Calculations on a neutral interstitial B atom (B$_{\mathrm{i}}$) in V$_{2}$Al (I4/mmm) (calculated in a cell of 27 atoms) with r²SCAN yield an electronic density of states near the Fermi level (within about 0.4 eV) of 0.801 states/eV per atom.
With GGA-PBEsol, we obtain for a neutral Co-on-Al antisite (Co$_{\mathrm{Al}}$) in FeCoAl$_{2}$ (P4/mmm) (biaxial ε$_{∥}$ = +2.25% on (001), 32 atoms/cell) an electronic density of states near the Fermi level (within about 0.4 eV) of 0.855 states/eV per atom, a spin polarization near the Fermi level of -31.64 %, a total spin moment m$_{s}$ of the cell of 6.805 μ_B and a max. atomic spin moment m$_{s}$ of 1.815 μ_B.
With GGA-PBEsol, we obtain for a neutral Ru vacancy (V$_{\mathrm{Ru}}$) in RuCo$_{2}$CuAl$_{4}$ (P4/mmm) (calculated in a cell of 32 atoms) an electronic density of states near the Fermi level (within about 0.4 eV) of 0.454 states/eV per atom.
With r²SCAN, we obtain for a sheet of PtPdTe3Se an electronic density of states near the Fermi level (within about 0.4 eV) of 0.464 states/eV per atom.
With r2SCAN+SOC, we obtain for a neutral Au vacancy (V$_{\mathrm{Au}}$) in PdAuBi$_{6}$ (R-3) (calculated in a cell of 32 atoms) an electronic density of states near the Fermi level (within about 0.4 eV) of 0.530 states/eV per atom.
With GGA-PBEsol, we obtain for a neutral Pt-on-Cu antisite (site 1 of 3) in Pt6Cu5As (Immm) (36-atom cell) an electronic density of states near the Fermi level (within about 0.4 eV) of 0.514 states/eV per atom.
With r²SCAN, we obtain for 6R-tantalum disulphide an electronic density of states near the Fermi level (within about 0.4 eV) of 0.504 states/eV per atom.
With SG4, we obtain for Sc$_{8}$SiAs$_{3}$Te$_{4}$ (R-3m) an electronic density of states near the Fermi level (within about 0.4 eV) of 0.406 states/eV per atom.
Calculations on a substitutional La impurity at the Y site (La$_{\mathrm{Y}}$) in Ca$_{4}$Y$_{3}$ScTe$_{8}$ (R-3m) (1 in every 6 substituted) with r²SCAN yield an electronic density of states near the Fermi level (within about 0.4 eV) of 0.492 states/eV per atom.
Calculations on Ag substituting for Rh in Sc4Rh2CoZn (R-3m) (1 in 8) with r2SCAN+rVV10 yield an electronic density of states near the Fermi level (within about 0.4 eV) of 0.510 states/eV per atom.
With GGA-PBEsol, we obtain for Fe$_{3}$PtNi$_{4}$ (P-1) an electronic density of states near the Fermi level (within about 0.4 eV) of 0.866 states/eV per atom, a spin polarization near the Fermi level of -42.03 % and a max. atomic spin moment m$_{s}$ of 2.785 μ_B.
Calculations on a substitutional Ag impurity at the Ir site (Ag$_{\mathrm{Ir}}$) (site 1 of 3) in Ir$_{5}$Al (Cmmm) (1 in every 30 substituted) with r²SCAN yield an electronic density of states near the Fermi level (within about 0.4 eV) of 0.831 states/eV per atom.